Simulation summary

Pd2AgSn4 (R-3m), (10-11) surface, 3.7 Å film
functional: r²SCAN+D3(BJ)
work function: 4.35 eV

PtCu2 (I41/amd)
functional: r²SCAN+SOC
remark: doubtful: it includes the strain energy of another functional's geometry
energy of formation: -0.15 eV/atom

Cu2HgSiS3Te (Cm)
functional: DFT-HSE06
computed widest gap near the Fermi level: 1.242 eV
computed gap between filled and empty levels: 1.242 eV

Y₄Ir₃Au (P4/mmm)
functional: DFT-r2SCAN
volume: 20.7 Å³/atom

Ir7Co (Fm-3m), Mn substituting for Co, 1 in 4
functional: DFT-r2SCAN
remark: doubtful
net spin moment of the cell: 14.19 μB

Sc6IrSb2 (P-62m), (10-10) surface, 6.6 Å film
functional: PET-OMAD-S (machine-learned potential)
surface energy: 1.12 J/m2

CoV, slab cut parallel to the (110) plane, about 10 Å thick, with Fe for the outermost Co
functional: DFT-r2SCAN
remark: doubtful
work function: 4.53 eV

Fe₃Co₂Pt (P3̄m1)
functional: DFT-HSE06
net moment: 2.41 μB/atom

HfGaAl₂ (I4/mmm), Hf_Al⁰ center, 36-atom cell, from the pure elements
functional: r²SCAN+D3(BJ)-ATM
defect formation energy: 1.24 eV

SrAuO2 (C2/m), neutral O vacancy (5-fold site), 24-atom cell, from the pure elements
functional: DFT-r2SCAN
defect formation energy: 2.50 eV

Hf3Mo2Pd (Cmmm)
functional: MACE-MPA-0 (machine-learned potential)
remark: without LO-TO splitting
top optical phonon: 152 cm-1

ScMnS2 (P4/mmm)
functional: DFT-HSE06
density of states within about 0.4 eV of the Fermi level: 0.258 states/eV per atom
spin polarisation near the Fermi level: -53.90 %
largest spin moment on one atom: 4.410 μB